Task: estimate the PBEsol on HSE06 geometries result for interstitial Nb ($\mathrm{Nb_{i}}$) in silicon (Si) (charge 0, spin 1/2, about C3v symmetry, nucleus: Si with 4 Si at 2.35 to 2.36 Å, 6.09 Å from the atom with the most spin, mean of 6 alike) (remark: sensitive to the k-mesh; the isotropic part lacks core polarization).
Answer: ²⁹Si isotropic hf coupling (A$_{xx}$ + A$_{yy}$ + A$_{zz}$)/3 -6.01 MHz and ²⁹Si anisotropic HFCC A$_{aniso}$ (A∥ = A$_{iso}$ + 2A_aniso) -0.57 MHz

Task: estimate the PBEsol on HSE06 geometries result for the Cl–vacancy complex (ClC–VSi) in 4H-silicon carbide (space group P6$_{3}$mc, no. 186) (4H polytype, charge 0, spin 1/2, on the hexagonal site of C and the quasi-cubic site of Si, about C1 symmetry, nucleus: Si with 4 C at 1.83 to 1.90 Å, 1.83 Å from the atom with the most spin) (remark: the isotropic part lacks core polarization).
Answer: ²⁹Si isotropic hf coupling (A$_{xx}$ + A$_{yy}$ + A$_{zz}$)/3 21.3 MHz and ²⁹Si anisotropic HFCC A$_{aniso}$ (A∥ = A$_{iso}$ + 2A_aniso) 0.43 MHz

Task: estimate the DFT-HSE06 result for interstitial Si in zinc-blende SiGe (space group F-43m) (an ordered alloy, charge -1, spin 1/2, about C1 symmetry, nucleus: Si with 4 Ge at 2.38 to 2.40 Å, 5.17 Å from the atom with the most spin, the higher in isotropic coupling's size of 2 such) (remark: the state is in doubt; probably depends on the cell's size; the isotropic part lacks core polarization).
Answer: ²⁹Si isotropic hf coupling (A$_{xx}$ + A$_{yy}$ + A$_{zz}$)/3 -41.5 MHz and ²⁹Si anisotropic HFCC A$_{aniso}$ (A∥ = A$_{iso}$ + 2A_aniso) -0.52 MHz

Task: estimate the r²SCAN on HSE06 geometries result for interstitial N ($\mathrm{N_{i}}$) in quartz (silica) (space group P3$_{2}$21, no. 154) (charge 0, spin 1/2, about C1 symmetry, nucleus: Si with 4 O at 1.61 Å, 3.73 Å from the atom with the most spin) (remark: the isotropic part lacks core polarization).
Answer: ²⁹Si isotropic hf coupling (A$_{xx}$ + A$_{yy}$ + A$_{zz}$)/3 -1.12 MHz and ²⁹Si anisotropic HFCC A$_{aniso}$ (A∥ = A$_{iso}$ + 2A_aniso) -0.27 MHz

Q: What does DD-PBE0 on HSE06 geometries give for a Fe-for-Si substitution (FeSi) in sinoite (disilicon dinitride oxide) (charge 0, spin 2, about C1 symmetry, nucleus: Si with 1 O at 1.62 Å and 3 N at 1.71 to 1.73 Å, 2.98 Å from the atom with the most spin) (remark: the isotropic part lacks core polarization)?
A: The ²⁹Si isotropic hf coupling (A$_{xx}$ + A$_{yy}$ + A$_{zz}$)/3 is -6.00 MHz and the ²⁹Si anisotropic HFCC A$_{aniso}$ (A∥ = A$_{iso}$ + 2A_aniso) is -0.72 MHz.

Task: estimate the DD-PBE0 on HSE06 geometries result for the Ti–H complex ($\mathrm{Ti_{Si}}$–$\mathrm{H_{i}}$) in β-silicon nitride (charge -2, spin 1/2, about Cs symmetry, nucleus: Si with 4 N at 1.67 to 1.82 Å and 1 H at 1.75 Å, 2.84 Å from the atom with the most spin, mean of 2 alike) (remark: the isotropic part lacks core polarization).
Answer: ²⁹Si isotropic hf coupling (A$_{xx}$ + A$_{yy}$ + A$_{zz}$)/3 -11.1 MHz and ²⁹Si anisotropic HFCC A$_{aniso}$ (A∥ = A$_{iso}$ + 2A_aniso) -0.89 MHz

Task: estimate the r²SCAN on HSE06 geometries result for the vacancy–vacancy complex (VO–VO) in hafnon (hafnium silicate) (charge -3, spin 1/2, about C1 symmetry, nucleus: Si with 3 O at 1.71 to 1.75 Å, 2.66 Å from the atom with the most spin) (remark: the isotropic part lacks core polarization).
Answer: ²⁹Si isotropic hf coupling (A$_{xx}$ + A$_{yy}$ + A$_{zz}$)/3 46.4 MHz and ²⁹Si anisotropic HFCC A$_{aniso}$ (A∥ = A$_{iso}$ + 2A_aniso) -10.6 MHz